DFT results

Hf3SnS8 (space group P2/m) by GLLB-SC (remark: doubtful) → CBM effective mass 0.45 m₀
monoclinic NbTaO₅ (space group Pm) by GLLB-SC (remark: doubtful) → CBM effective mass 0.76 m₀
tetragonal LiZnPO₄ (lithium zinc phosphate) (space group I4̄), uniaxially strained by +2% along [001] by GLLB-SC → CBM effective mass 0.59 m₀
rhombohedral Mg₂PI (space group R3m) by RPBE → CBM effective mass 0.21 m₀
rhombohedral Mg₂PBr (space group R3m), under biaxial strain of -3% in the (112̄0) plane by GGA-PBE → CBM effective mass 0.18 m₀
PbSnHf2O6 (space group P4/mmm) by GGA-PBE (remark: doubtful) → CBM effective mass 0.26 m₀
monoclinic Li₂TeO₃ (lithium tellurite) (space group Cc), under biaxial strain of +0.5% in the (100) plane by GGA-PBE → CBM effective mass 0.92 m₀
seifertite (SiO2) (space group Pbcn) by GGA-PBE → CBM effective mass 0.39 m₀; vs experiment: SiO2 (amorphous): electron mass = 0.5 m_e (film, tunnelling effective mass, thermally grown thin oxide, Fowler-Nordheim tunnelling)